According to r²SCAN-D4//ωB97X-D3(BJ), the reaction Ni(CO)2(OH2)(g) + e⁻ → Ni(CO)2⁺(g) + H2O(g) + 2e⁻ (remark: not checked against measurements; the double hybrid and the other functionals disagree) has a thermochemical reaction threshold ΔE(0 K) of 9.00 eV. According to r2SCAN, lithium tantalum oxide (LiTaO3) (R3c) (LiNbO3-type phase, under pure shear stress on (01-12) along [0-111]) has an E_strain at shear strain γ = 19.2% of 105.1 meV per atom and an E_strain at shear strain γ = 21% of 119.0 meV per atom. At the r²SCAN+rVV10 level, the band of the bend of OH bonded to two Al (the 3rd highest in wavenumber of 3 such; one mode per cell) at the reacting site before the step O-H* + Hf(MeCp)2Me(OMe) → O-Hf(MeCp)2(OMe)* + CH4 on hydroxylated α-Al2O3(0001) slab bearing 15.3 bridging OH per square nanometer of surface (A_cell = 1.4 nm²) (remark: such values missed their lab check in r2SCAN+rVV10; less sure, as it couples to atoms that were held) shows a band position (harmonic approximation) of 755 cm-1 and a harmonic frequency with H replaced by D of 601 cm-1. According to r²SCAN molecular dynamics, one impact of a neutral 25 eV Ar atom on Mo(110), with half a layer of O in threefold hollows (2×1) (incident along the normal, aimed at a point 0.1 Å from the highest Mo atom, on a line that passes 1.77 Å from O 1.1 Å above the top and 1.78 Å from O 1.1 Å above the top, slab at 0 K) (remark: one trajectory, not a mean) has a final Ek(remaining atoms) at t = 338 fs of 4.52 eV, a final potential energy gain after 338 fs of 8.39 eV and an energy dissipated by the damping representing the surrounding solid by the end of the 338 fs run of 4.09 eV. According to harmonic transition-state theory on optB88-vdW//rev-vdW-DF2, SiClF3* → SiClF2* + F* on the Si-terminated NiSi2(111) surface (remark: the same calculation in rev-vdW-DF2 missed its lab check on barriers) has a log10 of the forward rate coefficient in s⁻¹ at 200 °C of 2.3, a log10 of the forward rate coefficient in s⁻¹ at 300 °C of 3.9, a log10 of the forward rate coefficient in s⁻¹ at 400 °C of 5.1, a log10 of the reverse reaction rate per site in s⁻¹ at unit coverages and 300 °C of -1.5 and a base-10 logarithm of the reactive sticking coefficient at 300 °C of -9.1. At the RPBE + transition-state theory with r²SCAN vibrations level, Cu_Al–V_Al defect complex in CuAl intermetallic (C2/m) (unit cell angle β = 125°) (remark: the same calculation in r2SCAN missed its lab check on diffusion in compounds; its lowest form is Cu vacancy plus 2 × Cu on Al's site; a lower path may exist; the path runs obliquely to this direction) shows a log10(D_defect,c / cm² s⁻¹) at 300 °C of -12.5. At the scalar-relativistic MP2 level, an isolated neutral B–Te atom pair (lowest-energy state found, with respect to the isolated atoms) (remark: not checked against measurements) shows a pair potential V(r) at r = 0.15 Å of 8598.7 eV, a pair potential V(r) at r = 0.2 Å of 5052.5 eV, a pair potential V(r) at r = 0.25 Å of 3166.4 eV, a pair potential V(r) at r = 0.3 Å of 2084.8 eV, a pair potential V(r) at r = 0.35 Å of 1442.7 eV and a pair potential V(r) at r = 0.4 Å of 1041.4 eV. At the LAK with a full core hole on r²SCAN geometries level, an O atom (neighbours Ga at 1.86 Å (which has 4 O), Zn at 1.97 Å (4 O), Ga at 2.14 Å (5 O), In at 2.37 Å (6 O)) in amorphous 1:2:1 indium-gallium-zinc oxide (pristine structure from quench run 3, 1 eV line broadening, absolute energy scale set by the measured peak of ZnO) (remark: not checked against measurements; a learned potential made the glass) shows an O K-edge absorption cross section at the 1st of 3 peaks of 0.95 Mb, a σ_peak (O K-edge, 2nd of 3 peaks) of 0.79 Mb and an O K-edge XANES intensity at the top of peak 3 of 3 (as a cross section) of 0.36 Mb. According to rev-vdW-DF2//r²SCAN+rVV10, the reaction N-H* + MoOF4 → N-MoOF3* + HF on amorphous Si3N4 surface with 4.3 NH2 nm⁻² and 4.3 NH nm⁻² (slab cell with a surface area of 1.16 nm²) (remark: r2SCAN+rVV10 missed its lab check on barriers; an electron probably moves on adsorption; its edge-sharing tetrahedra may be unusually reactive; one patch of a glass that a learned potential made; the slab has a lower form) has a reaction barrier from the adsorbed state of 0.75 eV. According to r²SCAN ΔSCF on r²SCAN+rVV10 geometries, a C atom (in C3NiO3; bonded to O and Ni) of reacted Ni(CO)4 (split into C3NiO3 (on Al and Ni) and CO (on Ni)) on clean (110)-oriented NiAl surface (at a coverage of 1.08/nm²) (remark: not checked against measurements; other products may be lower) has a binding-energy shift ΔEb of the C 1s photoemission peak after adding the work function of the surface without adsorbates, taking C attached to O and Ni in gas-phase Ni(CO)4 as zero of -3.06 eV, an initial-state part of the C 1s shift (relative to C bonded to O and Ni in gaseous Ni(CO)4, after adding the adsorbate-free surface's work function) of -0.03 eV and a final-state (screening) part of the C 1s shift (relative to C bonded to O and Ni in gaseous Ni(CO)4, after adding the adsorbate-free surface's work function) of -3.03 eV. According to LAK + defect scattering theory, Si on Ta's site in Ta (Im-3m) has a Δρ0/c in the dilute limit of 5.97 μΩ cm per at.%. According to scalar-relativistic r²SCAN, an isolated neutral Cl–Sn atom pair (for the lowest-energy unrestricted determinant found) has a 2M_S at R = 2 Å of 1 and a 2M_S at R = 2.2 Å of 1. At the HSE06 level, a Si vacancy near the interface of SiO2 on Si0.75Ge0.25(001) strained to Si (8.9 Å into the Si0.75Ge0.25 from interface 2, at a site bonded to 1 Ge + 3 Si) (remark: one site in one model) shows a total spin moment in charge state -2 of 0.00 Bohr magnetons and a shortest Si–Si internuclear distance across the vacancy with defect charge q = -2 of 2.55 Å. At the HSE06 level, N on O's site in amorphous In-Ga-Zn oxide (In:Ga:Zn = 4:1:1) (at an O site originally bonded to Ga at 1.85 Å, Ga at 1.87 Å, In at 2.13 Å) (remark: a learned potential made the glass; not checked against measurements, and a related check on crystals missed; a single hole may be bound too weakly; one site in one model) shows a donor level (+/0) below Ec of 1.06 eV, an acceptor level (0/-) below Ec of 0.27 eV, a donor level (+/0) above Ev of 1.05 eV and an acceptor level (0/-) above Ev of 1.84 eV. According to PBEsol on rescaled r²SCAN geometries (VASP), interstitial He at the coherent twin boundary on (111) in Si (Fd-3m) (charge 0) (remark: not checked against measurements) has a defect–fault interaction energy at the energetically preferred fault site, negative if attractive of -0.300 eV. At the r²SCAN+rVV10 level, RuCpEt(CO)2 adsorbed on bare θ-TaN(0001), ending in Ta (coverage 1.12 per nm², intact) (remark: this method missed its lab check; the surface is metastable, as it has a lower form; at best metastable, as a reacted form is lower in r2SCAN+rVV10) shows an adsorption energy E_ads (negative = exothermic) of -6.53 eV. According to transition-state theory with Eckart tunneling on CCSD(T)//ωB97X-D3(BJ), the gas-phase ligand exchange Al(CH3)2Cl + Si2H6 → AlH(CH3)Cl + CH3SiH2SiH3 (remark: not checked against measurements) has a common logarithm of the high-pressure limiting rate coefficient in cm³ molecule⁻¹ s⁻¹ at 100 °C of -29.9, a common logarithm of the high-pressure limiting rate coefficient in cm³ molecule⁻¹ s⁻¹ at 200 °C of -26.8, a common logarithm of the high-pressure limiting rate coefficient in cm³ molecule⁻¹ s⁻¹ at 300 °C of -24.7 and a common logarithm of the high-pressure limiting rate coefficient in cm³ molecule⁻¹ s⁻¹ at 400 °C of -23.2. At the r²SCAN+rVV10 level, polar Pca2₁ HfO2 containing Al on 6.25% of cation sites together with compensating O-site vacancies on 1.56% of O sites (εxx = εyy = 0% referred to the polar phase's (111) plane, this phase's own lowest-energy orientation, one SQS realization, Hf30Al2O63) shows a mean Al charge state from Bader partitioning, positive for electron loss of 2.59 e, a mean Hf charge state from Bader partitioning, positive for electron loss of 2.73 e and a mean O charge state from Bader partitioning, positive for electron loss of -1.38 e. At the r²SCAN with HSE06 band edges level, S_O in ordered Hf0.5Zr0.5O2 (Cmmm) (site 4j, neighbors 2 × Hf + 1 × Zr, mean distance 2.10 Å) (remark: an unsure finite-size correction) shows a ZPL energy for electron capture by the +6 charge state of 3.24 eV, a relaxation energy for electron capture in charge state +6 of 2.74 eV, an avg. phonon energy (e⁻ capture at q = +6) of 31 meV, a lower bound on the Huang–Rhys factor S for electron capture in charge state +6 of 88.5 and a classical NMP barrier (e⁻ capture, initial charge state +6) of 0.02 eV. According to rev-vdW-DF2, platinum replacing one silicon atom in the topmost atomic plane of the nickel/silicon-terminated (010) surface of NiSi (indices refer to a cell with b < a < c) has a perpendicular height of platinum measured from the outermost atoms of the clean surface of 0.24 Å, a shift of Pt from its lattice site of 0.47 Å, a distance between Pt and the closest Ni atom of 2.57 Å, a distance between Pt and the closest Si atom of 2.57 Å, a Pt Bader charge of -0.64 e and a maximum host-atom displacement of 0.44 Å. According to PBEsol, AlN in the flat-layer P6_3/mmc-type hexagonal structure (planarity imposed), 4.17% of cation sites occupied by B (lattice-matched in plane to wurtzite (0001), biaxially strained by 0%, one SQS supercell (Al46B2N48)) (remark: not checked against measurements) has a total energy relative to the wurtzite-structure film of 393.8 meV per formula unit. At the HSE06 level, LuNiAl2 (Cmcm) (r2SCAN structure, axes a < c < b) shows a vF (Fermi-surface average) of 6.92 ×10⁵ m/s. According to rev-vdW-DF2//r²SCAN+rVV10, the reaction MoO2Cl2 → MoO2Cl* + Cl* (dissociative adsorption) on bare rutile SnO2(110) (lateral cell area of 1.29 nm²) (remark: not checked against measurements; sensitive to the slab's thickness) has an E_ads of the unreacted molecule (negative = bound) of -1.62 eV, an overall reaction energy, from the separated reactants to the product of -1.94 eV and a product energy referenced to the separated reactants, at the energetically preferred site found of -2.68 eV. At the dielectric-dependent range-separated hybrid r²SCAN level, freestanding monolayer h-BN with Ge substituted at the B site (remark: such values missed their lab check) shows a donor level (+/0) above Ev of 2.02 eV, a defect level ε(+1/0) with respect to the vacuum level of -5.83 eV, an acceptor level (0/-) above Ev of 4.62 eV and a defect level ε(0/-1) with respect to the vacuum level of -3.23 eV.